We ran DFT (r2SCAN) on a (110)-oriented surface of MnNi₂Ga₃ (space group No. 123) (t_film = 5.8 Å) and found that its electron work function is 4.64 eV.
When a (110) thin film of YAlSi (approximately 7 Å thick, indexed in the ordered unit cell, with In on the outermost Al sites) is calculated with SOGGA, the electron work function is 3.96 eV.
When a (110)-oriented surface of HfAs (space group No. 63) (t_film = 10.0 Å) is calculated with DFT-PBEsol, the electron work function is 4.34 eV.
We ran DFT-PBEsol on a (100)-oriented surface of CoCrAs₂ (space group No. 31) (t_film = 6.9 Å) and found that its electron work function is 4.68 eV.
We ran r2SCAN+rVV10 on a sheet of SnAsTe3 (space group R3m) (1 layer) and found that its electron work function is 5.01 eV.
When a (101)-oriented surface of Pd₄NiIn₅ (space group No. 123) (t_film = 12.6 Å) is calculated with hybrid DFT (HSE06), the electron work function is 4.38 eV.
We ran DFT-PBEsol on a (10-10)-oriented surface of SrIrRh₂Ga₄ (space group No. 166) (t_film = 6.1 Å) and found that its electron work function is 3.93 eV.
When a (11-20)-oriented surface of Ti₂TaNbC₃ (space group No. 160) (t_film = 7.7 Å) is calculated with BLYP, the electron work function is 2.91 eV.
When a (100) thin film of SrAu₄ZnIn (thickness ~7 Å, Pt replacing the outermost Au atoms) is calculated with HISS, the electron work function is 3.85 eV.
When the (110) surface of Ti4AuZn (space group P4/mmm) (6.4 Å film) is calculated with hybrid DFT (HSE06), the electron work function is 4.24 eV.
We ran PBEsol+SOC on a (110) thin film of NiAl₅ (thickness ≈ 8 Å) and found that its electron work function is 4.50 eV.
When a (10-10)-oriented surface of LuCuAl (space group No. 189) (t_film = 12.1 Å) is calculated with DFT-PBEsol, the electron work function is 3.46 eV.
When the (0001) surface of Pt3Cu2 (space group R-3m) (10.8 Å film) is calculated with DFT-PBEsol, the electron work function is 5.84 eV.
We ran hybrid DFT (HSE06) on a (001)-oriented surface of AuSn₄Sb (space group No. 15) (t_film = 8.8 Å) and found that its electron work function is 4.14 eV.
When a (11-20)-oriented surface of Ti₄SbN₂S (space group No. 187) (t_film = 4.8 Å) is calculated with BLYP, the electron work function is 3.25 eV.
When a (11-20)-oriented surface of Fe₂CoNi (space group No. 160) (t_film = 3.7 Å) is calculated with r2SCAN+rVV10, the electron work function is 4.01 eV.
We ran DFT (r2SCAN) on a (100)-oriented surface of ZrPt₂Si₂ (space group No. 129) (t_film = 3.9 Å) and found that its electron work function is 4.15 eV.
When a (10-10) thin film of Y₆GaAs₂ (approximately 14 Å thick, indexed in the ordered unit cell, with Lu on the outermost Y sites) is calculated with DFT (r2SCAN), the electron work function is 3.03 eV.
When a (001) thin film of Ti₅O₂ (thickness ≈ 8 Å) is calculated with BEEF-vdW, the electron work function is 3.27 eV.
When a (10-11)-oriented surface of Hf₂S (dihafnium sulfide) (space group No. 194) (t_film = 11.2 Å) is calculated with vdW-DF-cx, the electron work function is 3.77 eV.
We ran hybrid DFT (HSE06) on a (100)-oriented surface of Au₅Ag₄ (space group No. 139) (t_film = 4.3 Å) and found that its electron work function is 4.78 eV.
When a (100)-oriented surface of Ag₃In (space group No. 139) (t_film = 8.3 Å) is calculated with DFT (r2SCAN), the electron work function is 4.26 eV.
We ran r2SCAN+SOC on the (100) surface of Sc4STe5 (space group C2/m) (8.4 Å film) and found that its electron work function is 4.87 eV.
We ran DFT (r2SCAN) on a (110)-oriented surface of MoMn₂Ga (space group No. 225) (t_film = 8.2 Å) (remark: doubtful) and found that its electron work function is 4.49 eV.
When a (11-20)-oriented surface of Hf₃RhS₆ (space group No. 148) (t_film = 6.1 Å) is calculated with r2SCAN+SOC, the electron work function is 4.85 eV.
We ran hybrid DFT (HSE06) on the (10-11) surface of Y4Rh2Au (space group R-3m) (8.2 Å film) and found that its electron work function is 2.69 eV.
We ran DFT (r2SCAN) on a (010)-oriented surface of LaCrOSe₂ (space group No. 12) (t_film = 5.8 Å) and found that its electron work function is 3.48 eV.
We ran DFT (r2SCAN) on the (110) surface of Mg2NiAg (space group Fm-3m) (8.9 Å film) and found that its electron work function is 4.01 eV.
When a (010)-oriented surface of IrIn₃ (space group No. 63) (t_film = 9.6 Å) is calculated with DFT-PBEsol, the electron work function is 4.03 eV.
We ran HISS on a (110)-oriented surface of MoPt₂Cu (space group No. 123) (t_film = 3.9 Å) and found that its electron work function is 5.10 eV.
In the lab, Se (grey, P3121) shows a work function of 5.9 eV. When a (111)-oriented surface of Se (selenium) (space group No. 221) (t_film = 6.4 Å) is calculated with hybrid DFT (HSE06) (remark: doubtful), the electron work function is 5.18 eV.
When a (110)-oriented surface of Heusler TiPd₂Al (t_film = 6.6 Å) is calculated with SOGGA, the electron work function is 4.21 eV.